Compound & Symmetry & System & Method & Remark & Result & expt. \\
\hline
rock-salt nickel monoxide & - & - & DFT (PBEsol) & not the ground state & magnetic moment 0.6 μB/atom & - \\
(11-20)-oriented In₂AlP₂As surface & P3m1, #156 & 6.1 Å film & SCAN & - & calculated band gap 0.8 eV & - \\
Ta3NbW4 & Pmmm & - & DFT (PBEsol) & - & calculated band gap 0.0 eV & - \\
scheelite-type silver perrhenate & - & - & DFT (PBEsol) & - & formation energy -1.3 eV/atom & formation enthalpy = -736.38 kJ/mol \\
VTiTaC₃ & I4mm, #107 & - & DFT (PBE) & doubtful: it includes the strain energy of another functional's geometry & formation energy -0.7 eV/atom & - \\
GaB₂N₂As & Cm, #8 & neutral B vacancy defect (Vac_B) (2-fold site), 36-atom cell, from the pure elements & DFT (PBE) & doubtful: it includes the strain energy of another functional's geometry & formation energy 0.5 eV & - \\
TiO2-II & Pbcn & (100) surface, 6.8 Å film & MACE-MPA-0 (machine-learned potential) & - & surface energy 1.0 J/m2 & TiO2 (rutile, P42/mnm): mean surface energy = 2.2 J/m² (calorimetry) \\
Ti₃VSi₈ & C222, #21 & - & r2SCAN meta-GGA & - & density of states within about 0.4 eV of the Fermi level 0.287 states/eV per atom & - \\
rock-salt InN & Fm-3m & (110) surface, 8.2 Å film & revPBE+D3(BJ) & - & work function 4.3 eV & - \\
ordered W₀.₇₅Mo₀.₂₅S₂ & Pmm2, #25 & neutral W vacancy defect (Vac_W) (site 3 of 3), 24-atom cell, from the pure elements & DFT (PBE) & doubtful: it includes the strain energy of another functional's geometry & formation energy 6.2 eV & - \\
(111)-oriented body-centered cubic gold surface & - & 5.6 Å film & DFT-LDA & - & density of states within about 0.2 eV of the Fermi level 0.229 states/eV per atom & - \\
phenacite-type germanium(IV) nitride & - & vanadium dopant on a Ge site, 1 in 12 & DFT (PBE) & - & calculated widest gap near the Fermi level 1.294 eV; calculated gap between filled and empty levels 0.227 eV & - \\
(11-20)-oriented ordered In₀.₅Al₀.₅As₀.₅Sb₀.₅ surface & P3m1, #156 & 13.0 Å film & DFT (PBE) & - & surface energy 0.4 J/m2 & - \\
YSc₄N₅ & I4/m, #87 & - & r2SCAN meta-GGA & - & formation energy -2.1 eV/atom & - \\
HfSeTe & P3m1, #156 & - & PBE+D3(BJ) & - & lattice constant a 3.792 Å; lattice constant c 6.374 Å; density 8.054 g/cm³; mean distance to the nearest neighbour 2.733 Å; mean spacing of the layers 6.374 Å & - \\
Pd₄Al₃Ge & R3, #146 & - & PW91 & doubtful: it includes the strain energy of another functional's geometry & formation energy -0.8 eV/atom & - \\
TiSnS₃Se & P3m1, #156 & Zr dopant on a Sn site (Zr_Sn), 1 in 4 & PBE+D3(BJ) & - & substitution energy -2.8 eV & - \\
BaPb3 & R-3m & (0001) surface, 14.3 Å film & DFT (PBEsol) & - & density of states within about 0.2 eV of the Fermi level 0.457 states/eV per atom & - \\
ordered Mg₂.₅Zn₂.₅Ag & Pm, #6 & - & DFT (PBEsol) & - & volume 18 Å³/atom & - \\
CsPbBr₃ (cesium lead tribromide) & I4/mcm, #140 & (100)-oriented surface, 8.3 Å film & PET-OMat-S (machine-learned potential) & - & surface energy 0.1 J/m2 & - \\
Ir2NbVO8 & Pmmm & - & DFT (PBEsol) & - & density of states within about 0.4 eV of the Fermi level 0.431 states/eV per atom; spin polarisation near the Fermi level 27.17 %; largest spin moment on one atom 0.650 μB & - \\
ordered W₀.₅Mo₀.₅S₀.₇₅Se₁.₂₅ & P3m1, #156 & Sc dopant on a W site (Sc_W) (next to 6 Se), 1 in 6 & PBE+D3(BJ) & doubtful & net spin moment of the cell 0.318 μB; largest spin moment on one atom 0.061 μB & - \\
Hg (elemental mercury) & P6₃/mmc, #194 & - & r²SCAN+D3(BJ)-ATM & - & calculated band gap 0.0 eV & Hg (solid): band gap = 0 eV (a metal, no gap) \\
TaMoS4 & P-6m2 & - & DFT-LDA & - & formation energy -1.1 eV/atom & - \\
(100)-oriented tetragonal lanthanum oxychloride surface & P4/nmm, #129 & 12.4 Å film & r2SCAN meta-GGA & - & surface energy 0.8 J/m2 & - \\
Na5Cl3Br2 & C2/m & (100) surface, 4.5 Å film & DFT (PBEsol) & - & ionization potential 6.5 eV & - \\
wurtzite BeO & P63mc & (10-10) surface, 9.3 Å film & DFT (PBE) & - & electron affinity 0.4 eV & BeO (P63mc): electron affinity = 1.5 eV \\
1T-TiSe2 & P-3m1 & sheet, 3 layers & optB88-vdW & - & cleavage energy 0.4 J/m2 & - \\
Ti₃NbN₄ & R-3m, #166 & - & DFT-LDA & - & volume 9 Å³/atom & - \\
HgZnSe2 & P3m1 & (11-20) surface, 6.2 Å film & DFT (PBE) & - & electron affinity 4.1 eV & - \\
ordered W₀.₅Mo₀.₅S₁.₇₅Se₀.₂₅ & P3m1, #156 & P dopant on a S site (P_S) (site 4 of 7), 4.76% P & DFT-LDA & - & calculated gap between filled and empty levels 0.000 eV & - \\
MgV₂O₆ (magnesium metavanadate) & Amm2, #38 & P dopant on an O site (P_O) (1-fold site), 1 in 24 & r2SCAN meta-GGA & - & lattice constant a 5.134 Å; lattice constant b 5.426 Å; lattice constant c 9.640 Å; mean distance from the doped site to its nearest neighbour 2.146 Å; change in volume per atom 0.665 % & - \\